{"formula": "vacancy-ordered double perovskite K2PdBr6", "case": "gap: HSE06, wavelength: 589, thickness: 500", "xc": "an independent-particle absorption spectrum (r2SCAN+rVV10, shifted to HSE06's gap)", "computed optical absorption edge minus bandgap [eV]": 0.65, "spread in the absorption edge across light polarizations [eV]": 0.00, "optical absorption coefficient α at 589 nm [per μm]": 10.45, "photovoltaic efficiency limit for an absorber thickness of 500 nm [%]": 15.1, "optical constant n at 589 nm": 3.13, "optical birefringence at 589 nm": 0.000}
{"formula": "TiWB4", "sg": "Immm, #71", "xc": "PBE", "computed bandgap [eV]": 0.00}
{"formula": "YNi4CuSi3", "sg": "Cmcm, #63", "xc": "r2SCAN", "ΔE_f [eV atom⁻¹]": -0.61}
{"formula": "Ti2TaSn", "sg": "P42/mmc, #131", "xc": "PBE", "ρ_calc [g cm⁻³]": 8.95, "ΔE vs. competing phases [meV/atom]": 70, "cohesion energy [eV atom⁻¹]": 5.65, "DOS at E_F [per eV per atom]": 1.76}
{"formula": "Y3Ir2Pt2Ga4", "sg": "Immm", "xc": "PBE", "ΔE_f [eV atom⁻¹]": -0.87}
{"formula": "beta-RuP4", "sg": "P-1, #2", "xc": "mBJ", "computed minimum direct gap minus fundamental gap with the modified Becke–Johnson potential [eV]": 0.17}
{"formula": "CaSe·2H2O", "sg": "P4mm", "xc": "r2SCAN+rVV10", "ρ_calc [g cm⁻³]": 2.93, "ΔE vs. competing phases [meV/atom]": 40, "cohesion energy [eV atom⁻¹]": 3.84}
{"formula": "NaLaHf2O6", "sg": "R3, #146", "xc": "HSE06", "computed bandgap [eV]": 5.74}
{"formula": "CoCrF6", "sg": "P21/c, #14", "xc": "r2SCAN+U fit to orders, Monte Carlo", "T_N (fit to magnetic configurations) [K]": 208}
{"formula": "CsNaBe2O3", "sg": "Amm2, #38", "xc": "r2SCAN+rVV10", "ρ_calc [g cm⁻³]": 2.94, "cohesion energy [eV atom⁻¹]": 4.86}
{"formula": "La2CrVO6", "sg": "P21/c, #14", "xc": "r2SCAN+rVV10", "computed bandgap [eV]": 0.61}
{"formula": "LiSrBi", "sg": "P4/nmm, #129", "xc": "HSE06", "computed bandgap [eV]": 1.19}